Calculated properties

amorphous ternary oxide containing gallium and zinc in a mole ratio of 5 to 1, Ga atom (bonded to 5 O; 3.59 Å from the defect) at an O vacancy holding two H (charge 0; as two H on metals; the missing O was bonded to 3 Ga; nearest metals Ga at 1.9 Å, Ga at 2.1 Å, Ga at 2.6 Å, Ga at 3.0 Å and Ga at 3.4 Å)
functional: HSE06 on r2SCAN geometries
remark: such values missed their lab check; a learned potential made the glass
⁷¹Ga NMR quadrupolar coupling parameter C_Q: 20.0 MHz

dissociative electron capture by gaseous TiCl3(NCO) to form the TiCl3⁻ anion and neutral NCO
functional: CCSD(T)//ωB97X-D3(BJ)
remark: not checked against measurements; some of this molecule's thresholds have a large triples correction
thermochemical reaction threshold ΔE(0 K): 2.24 eV

hexagonal Co (P6_3/mmc, #194), stretched along [0001] with all other stress components relaxed to a constant 8 GPa hydrostatic pressure, stress and strain in excess of their hydrostatic values
functional: r2SCAN meta-GGA
remark: past the first instability in PBEsol
true stress σ at a tensile strain of 12.5%: 33.2 GPa
true stress σ at a tensile strain of 15%: 36.4 GPa
true stress σ at a tensile strain of 17.5%: 38.7 GPa
true stress σ at a tensile strain of 20%: 40.6 GPa
true stress σ at a tensile strain of 22.5%: 42.5 GPa
true stress σ at a tensile strain of 25%: 44.1 GPa

WSe2 (2H polytype, P63/mmc) containing 6.7×10²⁰ Mn atoms per cm³ on 4.17% of its W lattice sites, bulk van der Waals crystal, ordered neutral dopants, lattice fixed at undoped-host r2SCAN+rVV10 values, mm2 (C2v) site, without spin-orbit coupling
functional: LAK on r2SCAN+rVV10 geometries
remark: not checked against measurements; another form is close in energy, and other methods may prefer it; one dopant per cell can't show mixed charge states
number of delocalized host-band carriers per dopant atom: 0.00

θ-Al2O3, potassium diffusing interstitially, path: the lowest for long-range travel along one line, charge +1
functional: r2SCAN meta-GGA
remark: not checked against measurements
diffusion barrier: 0.74 eV
activation volume for migration (positive when the barrier increases with pressure): 2.1 Å³
biaxial strain sensitivity of the activation energy for migration, (001) plane, tension positive: -362 meV/%
dE_m/dε (uniaxial stress ∥ [100], tensile ε > 0): -126 meV/%

vacant O site near the boundary between non-crystalline HfO2 and non-crystalline Al2O3, 1.9 Å from interface 1 on the amorphous HfO2 side, bonded to 3 Hf atoms, E_F at the valence-band top of amorphous HfO2, relative to molecular O2
functional: r2SCAN meta-GGA
remark: one site in one model; the defect moves or rebonds away from this site; a lower structure may be missing; not checked against measurements
defect formation energy E_f for q = +2: -1.15 eV

reaction Ni(CH2CHCH2)(Cp)* → Ni(CH2CHCH)(Cp)* + H* on Al/Ni-terminated NiAl(110) precovered with 4.3 C2H5 per nm², lateral cell area: 0.94 nm²
functional: RPBE//rev-vdW-DF2
remark: the layer rearranges into a higher form than its reference, and a lower one may exist
TS energy vs. gas-phase reactant: 3.13 eV
transition-state destabilization relative to the clean surface, both energies referenced to the gas (positive = less stable): 1.57 eV

chlorinated rutile TiO2(110), with 2.6 terminal Cl and 2.6 bridging Cl per nm², O atom (bonded to H and C; donating an H bond to O) of intact adsorbed HCOOH, coverage 0.87 per nm²
functional: r2SCAN ΔSCF on r2SCAN+rVV10 geometries
remark: its lab check passed, but had no case like this
O 1s binding energy (referenced to the vacuum level of the adsorbate-free surface, calibrated to one measured line): 539.83 eV
ΔBE(O 1s) vs. the substrate peak: 3.26 eV
O 1s CLS in the initial-state approximation, relative to the substrate peak: 1.30 eV
screening component of the substrate-referenced oxygen 1s binding-energy shift: 1.96 eV

freestanding (100)-oriented Hf0.5Zr0.5O2 thin film 6 cation layers thick, cut from the ferroelectric orthorhombic Pca2_1 phase, polar axis c, Hf and Zr in alternating planes, 1×2 cell, bare, doped with 2 Nd for Hf and 1 O vacancy per 51 Å² cell, dopants in the outermost cation layer at the face with the lower vacuum level before doping
functional: r2SCAN+rVV10
remark: not checked against measurements; the doped film is only metastable
ΔE_sol for host + hexagonal Nd2O3 → Nd-doped host + monoclinic HfO2: -0.212 eV per Nd
ΔE_vac(doped) − ΔE_vac(undoped), both taken as the originally higher-E_vac face minus the originally lower one: 1.69 eV

bare Ir(111), C atom (bonded to 3 H and C) of intact adsorbed (1,3-cyclohexadiene)(methylcyclopentadienyl)iridium, coverage 0.98 per nm²
functional: RPBE ΔSCF on r2SCAN+rVV10 geometries
remark: not checked against measurements; partly dissociated, with a bond stretched by over 18%
core-level C 1s binding-energy shift (relative to C bonded to 3 H and C in gaseous Ir(MeCp)(chd), after adding the adsorbate-free surface's work function): -0.92 eV

reaction [CH3][N]1[Si]2[N]([CH3])[C]12[CH3]* → cyclo[C(CH3)N(CH3)SiN(CH3)]* on Ni(111)
functional: harmonic transition-state theory on optB88-vdW//rev-vdW-DF2
remark: the same calculation in rev-vdW-DF2 missed its lab check on barriers; an earlier saddle may be higher; further bonds break past the saddle
log₁₀ of the forward rate constant k_f (s⁻¹) at 200 °C: 0.8
log₁₀ of the forward rate constant k_f (s⁻¹) at 300 °C: 2.3
log₁₀ of the forward rate constant k_f (s⁻¹) at 400 °C: 3.3
lg(k_rev/s⁻¹) at 300 °C: 9.5

cleavage of Si2H6* to 2 SiH3* on Si-terminated tetragonal MoSi2(112) at 4.8 nm⁻² Cl precoverage, lateral cell area: 1.24 nm²
functional: harmonic transition-state theory on r2SCAN+rVV10//rev-vdW-DF2
remark: the same calculation in rev-vdW-DF2 missed its lab check on clean surfaces' barriers; the surface itself rearranges; the layer rearranges into a higher form than its reference, and a lower one may exist; DFT didn't follow the whole path; further bonds break past the saddle
log₁₀ of the forward rate constant k_f (s⁻¹) at 200 °C: 3.7
log₁₀ of the forward rate constant k_f (s⁻¹) at 300 °C: 5.0
log₁₀ of the forward rate constant k_f (s⁻¹) at 400 °C: 6.0
log₁₀(k_−1/s⁻¹), reverse step, per site with θ = 1 for each reacting adsorbate, T = 300 °C: -0.4
log10 of the reactive sticking coefficient at 300 °C, neglecting site blocking by the layer: -8.6

the reaction RuO(CH2CHCHCH2)* → Ru(CH2CHCHCH2)* + O* on Ru(10-15) precovered with 8.9 O per nm², 1.35 nm² cell
functional: optB88-vdW//rev-vdW-DF2
remark: the same calculation in rev-vdW-DF2 missed its lab check on clean surfaces' barriers; the layer rearranges into a higher form than its reference, and a lower one may exist; the search may have missed a lower arrangement of the layer; the clean surface was searched harder than the layer; it binds differently on the clean surface
transition-state destabilization relative to the clean surface, both energies referenced to the gas (positive = less stable): 3.09 eV

Sb2Te3, Sb recoil, tetradymite structure, PKA bonded to 6 Te, 140-atom supercell at 0 K, r2SCAN+rVV10 lattice, recoil along [-0.49 -0.51 1 -0.26], 24° from the nearest bond direction, impact parameter 1.3 Å with the Te atom 2.9 Å ahead, single trajectory at 13.1 eV recoil energy
functional: r2SCAN meta-GGA
remark: not checked against measurements
maximum potential energy along the trajectory relative to the perfect crystal: 9.85 eV

AlN(0001) surface with three F atoms per four surface Al atoms, C atom (bonded to O and 2 C; one of 2 alike) of intact adsorbed acetylacetone (enol), 1.00 nm⁻² coverage
functional: HSE06 ΔSCF on r2SCAN+rVV10 geometries
remark: not checked against measurements; the slab has an unscreened polarization field; a bond of the surface opens; less sure, as electrons probably drifted into a level that the hole pulls down
C 1s CLS relative to the C bonded to O and 2 C in gas-phase acetylacetone (Hacac), with C–O bond 1.25 Å and C–C bonds 1.43 to 1.50 Å: 0.97 eV

the reaction Ti(CH3)Cl* → Ti(CH3)* + Cl* on Si/Ti-terminated Ti5Si3(0001)
functional: optB88-vdW//rev-vdW-DF2
remark: the same calculation in rev-vdW-DF2 missed its lab check; the program warned about an electronic state
activation energy (E_a) relative to the adsorbed reactant state: 0.40 eV

melt-quenched amorphous InGaZnO4 (quench rate 3 K/ps), Ga atom (bonded to 4 O; 3.95 Å from the defect) at an O vacancy (charge +2; the missing O was bonded to 1 Ga and 2 Zn; nearest metals Zn at 2.2 Å, Ga at 2.7 Å, Zn at 2.8 Å, Zn at 3.0 Å and Ga at 3.5 Å)
functional: r2SCAN meta-GGA
remark: such values missed their lab check; a learned potential made the glass; includes a lasting rearrangement of the glass
⁷¹Ga NMR quadrupolar coupling parameter C_Q: 14.6 MHz
η (EFG): 0.05

NH3* → NH2* + H* on Rh(211) precovered with 5.6 Cl/nm², lateral cell area: 1.07 nm²
functional: r2SCAN+rVV10//rev-vdW-DF2
remark: the same calculation in rev-vdW-DF2 missed its lab check on clean surfaces' barriers; the barrier may be too high, as the path starts above the reactants' lowest state; the layer rearranges into a higher form than its reference, and a lower one may exist; any barrier to entering the layer is left out; the slab's lower magnetic state isn't used
TS energy vs. gas-phase reactant: 0.08 eV

aqueous acid attack by H3O⁺ on cluster-modeled Ta2O5 (TaO(OH)2-OTaO(OH)2) with hydrolytic Ta-O bond rupture, 1 M etchant, +3 explicit H2O, hydrolytic cleavage
functional: PBE0-D3(BJ)/SMD//B3LYP-D4
remark: this method missed its lab check; the metal has fewer neighbors than in many solids, so may react far more easily than its film; the metal may hold too few waters; ωB97M-V's barriers on metals are below measured ones; forms with a further bridge, which can be much lower, were left out
effective activation Gibbs energy at 25 °C (maximum rise above the lowest preceding minimum, reactants included): 62.7 kJ mol⁻¹
log₁₀(k_TST/s⁻¹) per bond (25 °C, [etchant] = 1 M): 1.8

(101) surface of α-cristobalite SiO2 with a single-silanol density of 4.9 nm⁻², etch step (*NH)SiF(CH3)2 + H2O(g) → *NH2 + SiF(CH3)2(OH)(g) (H2O breaking the last Si-N back bond), 1.63 nm² slab model
functional: HSE06-D3(BJ)//r2SCAN+rVV10 with a ωB97M-V cluster correction
remark: r2SCAN+rVV10 missed its lab check on barriers
activation barrier relative to the adsorbed reactants: 1.27 eV
barrier height relative to the separated reactants: 0.75 eV
reverse barrier height measured from the adsorbed product state: 1.39 eV

hydroxyl-covered monoclinic HfO2(001) with a bridging OH density of 7.6 × 10¹⁴ cm⁻², O atom (in C4H13HfN2O; bonded to H and Hf, and to Hf of the surface) of the adsorbed product of the step O-Hf(NMe2)3* + H2O → O-Hf(NMe2)2(OH)* + HNMe2 (earlier: Hf(NMe2)4 binds at O-H and loses NMe2 as HNMe2), 0.95 nm⁻² coverage
functional: r2SCAN ΔSCF on r2SCAN+rVV10 geometries
remark: not checked against measurements; the product may have lower forms
shift in O 1s core ionisation energy relative to oxygen attached to 2 H in H2O gas: -2.97 eV
ΔBE_initial(O 1s) vs. O bonded to 2 H in H2O(g): 0.24 eV
final-state term of ΔBE(O 1s) vs. gas-phase H2O (reference O bonded to 2 H): -3.21 eV

HBr/Si(100) at a coverage of 5.1 HBr per nm² (starting from the clean p(2×2) buckled-dimer surface), recoil ejection of H from the surface, H recoil perpendicular to and away from the surface, site 1.07 Å below the outermost atom, 1 H–Si surface bond, cell area 1.18 nm², 0 K
functional: r2SCAN+rVV10 on r2SCAN geometries
remark: the same calculation in r2SCAN missed its lab check on differences between elements' cohesive energies
frozen-geometry removal energy E_rem of neutral H: 3.60 eV

a-InGaZnO (In:Ga:Zn = 1:4:1), Ga atom (bonded to 5 O; 3.93 Å from the defect) at an O vacancy holding one H (charge -1; as H on metal; the missing O was bonded to 1 In, 2 Ga and 1 Zn; nearest metals Zn at 2.1 Å, In at 2.2 Å, Ga at 2.2 Å, Ga at 2.8 Å and Zn at 3.1 Å)
functional: HSE06 on r2SCAN geometries
remark: such values missed their lab check; a learned potential made the glass; it may ionize in a larger cell; metals trap two of the electrons, and in HSE06 such forms are almost never as stable as charge +1
⁷¹Ga NMR quadrupolar coupling parameter C_Q: -14.4 MHz

(0001) face of hexagonal-phase La2O3 after hydroxylation, with OH at an areal density of 10.0 nm⁻², O atom (in C3H8AlO2; bonded to C and Al; accepting 2 H bonds from O) of the adsorbed product of the step O-AlMe(OiPr)* + H2O → O-Al(OH)(OiPr)* + CH4 (earlier: AlMe2(OiPr) monomer binds at O-H and loses Me as CH4), 0.83 nm⁻² coverage
functional: r2SCAN ΔSCF on r2SCAN+rVV10 geometries
remark: its lab check passed, but had no case like this; one of several forms of this termination; the surface is metastable, as it has a lower form; the substrate's O line converged slowly; the product may have lower forms
O 1s CLS in the initial-state approximation, relative to the substrate peak: 1.55 eV

non-crystalline As2Se3, one N2 molecule, single-cell bottleneck, center-to-nearest-atom distance 2.17 Å in the pristine glass, closest approach 2.96 Å between N and As
functional: PBE0-D3(BJ) on r2SCAN+rVV10 geometries
remark: not checked against measurements; a learned potential made the glass; one of the path's saddles is unconfirmed, so the barrier may be too low; a lower path may be missing; the top is approximate, as no saddle converged
gas permeation barrier, taken as the maximum insertion energy along the easiest path through the glass with respect to the free gas: 0.87 eV
E_a for diffusion (highest transition state on the easiest route through the glass vs. the most stable site): 0.98 eV

one V atom on suspended single-layer 1H-MoSe2 containing one Mo vacancy, transition-state structure for through-plane migration across the sheet
functional: r2SCAN+rVV10
d_⊥ from the sheet mid-plane: 2.00 Å
Bader charge on the V atom: 1.21 e
Hirshfeld moment on V: 2.36 μB
total magnetization: 1 μB
shortest vanadium–selenium distance: 2.33 Å
ΔE_def(sheet): 0.89 eV

β-N4Si3, carbon-for-silicon substitution next to a magnesium-for-silicon substitution, lowest formation energy configuration for each q
functional: DD-r2SCAN
remark: not checked against measurements
Ω_rel for q = -2 with E_F at the valence-band maximum: 5.1 Å³
relaxation volume at charge -2, Fermi level at the bottom of the conduction band: 0.6 Å³
dE_f/dε_∥ ((001) biaxial strain, tension positive, charge state -2, E_F = E_VBM): -183 meV/%
strain derivative of the defect formation energy for uniaxial stress along [100] (tensile strain positive), charge state -2, E_F at the VBM, minimum over defect orientations: -159 meV/%
maximum strain derivative of the defect formation energy over orientations, uniaxial tension along [100], charge state -2, Fermi level at the VBM: 74 meV/%

CH2NCCH* → CHCN* + CH2* on the Al/Cu-terminated θ-CuAl2(101) surface
functional: rev-vdW-DF2
remark: this method missed its lab check
activation energy (E_a) relative to the adsorbed reactant state: 1.07 eV
TS energy vs. gas-phase reactant: -1.53 eV

cation-codoped polar orthorhombic ZrO2 containing Ge (6.25% of cation sites) and Sn (6.25% of cation sites), unstressed, disorder represented by a single Zr28Ge2Sn2O64 quasirandom cell
functional: DFT (PBEsol)
remark: not checked against measurements
calculated E_g (counting any defect levels): 3.67 eV

a-InGaZnO (In:Ga:Zn = 1:1:4), O atom (neighbours Zn at 1.96 Å (which has 4 O), In at 2.06 Å (3 O), In at 2.06 Å (4 O); 4.24 Å from the defect) at an O vacancy holding one H (charge 0; as H on metal; the missing O was bonded to 1 Ga and 2 Zn; nearest metals Ga at 1.9 Å, Zn at 2.0 Å, Zn at 2.3 Å, In at 2.8 Å and Zn at 3.5 Å)
functional: LAK on r2SCAN geometries
remark: a learned potential made the glass; it may ionize in a larger cell; this form is never the stable one in HSE06
site-projected s spin magnetisation (PAW sphere): 0.007 electrons
p-projected spin density integrated over the atomic PAW sphere: 0.098 electrons

substitutional C on the O site near the amorphous Al2O3/bixbyite In2O3(001) interface, at a depth of 6.2 Å from interface 1 in bixbyite In2O3
functional: r2SCAN meta-GGA
remark: one site in one model; a metastable level in HSE06; includes a wider rearrangement of the stack; the same calculation in HSE06 missed its lab check
(+3/+2) charge-transition level measured from the valence-band top of bixbyite In2O3: 1.56 eV

SiO2-covered Si3N4, N atom (bonded to 3 Si at 1.70 to 1.76 Å; 2.9 Å from the defect's centre; 6.2 Å into the amorphous Si3N4 from the other interface) at an N vacancy (charge 0; spin moment 1 μB; 6.2 Å into the amorphous Si3N4 from the interface) in a stack
functional: HSE06 ΔSCF
remark: atoms' shifts narrowly missed their lab check; one small model of the interface; the mean of any spin-split line
E_B(N 1s, with defect) − E_B(N 1s, same atom without defect): -0.34 eV